Within DFT (r2SCAN), the (110) surface of ThNiSi (I41md) (4.3 Å film) is found to have an electron affinity of 3.16 eV.
The (100) face of In<sub>5</sub>GaSb<sub>6</sub> (indium gallium antimonide) (C2, no. 5) (13.7 Å film) was studied in HISS+SOC, where its electron affinity equals 3.86 eV.
The (100) surface of Tl2PtCl5Br (I4mm) (10.4 Å film) was studied in DFT-PBEsol, where its electron affinity equals 5.35 eV.
Within DFT (LDA), a sheet of Cr2Se2ClI (Pmm2) (1 layer) (remark: doubtful) is found to have an electron affinity of 6.17 eV.